DFT results

With PET-OMat-S (machine-learned potential), we obtain for Y6RuRh5 (Cmmm) a K<sub>0</sub> of 108 GPa.
With r2SCAN+SOC, we obtain for lead cadmium sulfide (PbCd<sub>3</sub>S<sub>4</sub>) (Cm) an electron band mass of 0.52 m_e.
With HSE06, we obtain for intermetallic WCoNi (C2) a DOS near E<sub>F</sub> (about ±0.4 eV) of 0.513 states/eV per atom.
With r²SCAN, we obtain for Ru<sub>3</sub>PtGeSi<sub>3</sub> (P4mm) a lattice parameter along the a axis of 2.996 Å, a c lattice constant of 11.72 Å, a calculated density of 10.34 g/cm³, an average nearest-neighbor distance of 2.543 Å and a minimum atomic pair distance r<sub>min</sub> of 2.510 Å.
Calculations on intermetallic Fe<sub>3</sub>Ir(0001) (R-3m) (film thickness 4.3 Å) with LDA yield a DOS near E<sub>F</sub> (about ±0.2 eV) of 1.319 states/eV per atom, a spin polarization around the Fermi energy of -8.92 % and a maximum atom-resolved spin moment of 2.799 Bohr magnetons.
With BEEF-vdW, we obtain for a (100) slab of cadmium mercury zinc sulfide (CdHgZnS<sub>3</sub>) (P2<sub>1</sub>) (film thickness 6.0 Å) an ionization potential of 6.11 eV.
Calculations on ScTaS4 (P2/m) with rev-vdW-DF2 yield a formation energy per atom of -1.47 eV/atom.
Calculations on a neutral missing At atom (VAt) (site 1 of 4) in CdAt<sub>3</sub> (C2) (periodic cell with 32 atoms) with DD-r2SCANH yield a calculated energy of the lowest unoccupied state relative to the highest occupied state of 1.595 eV, a cell spin magnetic moment of 1 Bohr magnetons and a maximum atom-resolved spin moment of 0.105 Bohr magnetons.
Calculations on intermetallic MnRu<sub>5</sub>Al<sub>4</sub> (P4/mmm) with PBEsol+SOC yield a calculated E<sub>gap</sub> of 0.00 eV.
Calculations on Ga substituting for Pb (11-fold site) in Ba3Pb5 (Cmcm) (1 in 20) with HSE06 yield a substitution energy of 0.24 eV.
Calculations on intermetallic MgSn<sub>2</sub>(110) (C2/m) (film thickness 12.3 Å) with PBEsol yield a workfunction of 3.71 eV.
With TM, we obtain for the (001) surface of CoNiSi (Pnma) (3.5 Å film) a workfunction of 4.37 eV.